First-principles data

According to r²SCAN, PdTi5 [P4/mmm] has a magnetic moment of 0.00 μ_B/atom.
According to r²SCAN, CsHgF4 [C2/c] has a magnetic moment of 0.00 μ_B/atom.
According to r²SCAN, Ag2Na3SbO6 [C2/m] has a magnetic moment of 0.00 μ_B/atom.
According to r²SCAN, Cr2EuNaO8 [I-4] has a magnetic moment of 0.50 μ_B/atom.